Computed values

Compound & System & Functional & Calculated Γ-point band gap (48-atom sheet supercell) [eV] \\
\hline
one H2 molecule on free-standing pristine monolayer 1T-PtSe2 & at the bottom of the physisorption potential well & HSE06-D3(BJ) on r²SCAN+rVV10 geometries & 1.93 \\